Calculated properties

According to mBEEF, BaS₃Te in Pnma has an onset of strong absorption (10 per μm) of 2.570 eV, a reflectance at 589 nm of 27.11 %, a refractive index at 589 nm of 3.173, an extinction coefficient at 589 nm of 0.000, a refractive index at 193 nm of 2.385 and an extinction coefficient at 193 nm of 1.454.
At the r2SCAN-L level, a neutral C vacancy (site 7 of 7) in Ta4Nb2TiC7 in Cm (42-atom cell) shows a density of states within about 0.4 eV of the Fermi level of 0.354 states/eV per atom.
According to SCAN+rVV10, CaGa₄Ti₂ in I4/mmm has a computed band gap of 0.0 eV.
According to DFT-PBEsol, a (112̄0) slab of CsRhSe₂ in P3̄m1 (9.7 Å thick) has a computed band gap of 0.2 eV.
At the MACE-MPA-0 (machine-learned potential) level, AlAs₃Ga₂ in Cc shows a lowest optical phonon at the zone centre (negative if imaginary) of 69.62 cm⁻¹.
According to DFT-PBEsol, lithium at the zinc position (Li_Zn) in Al₆FeZn₂ in P31m (1 in every 12 substituted) has a density of states within about 0.4 eV of the Fermi level of 0.446 states/eV per atom.
According to PET-OMat-S (machine-learned potential), SnGe3Si9C in Cm has a formation energy of 0.2 eV per atom.
At the DFT-HSE06 level, a neutral tellurium-on-sulfur antisite defect (Te_S) in a sheet of Ga₃In₃STe₅ (60 atoms/cell) (remark: doubtful) shows an electron affinity of 3.7 eV.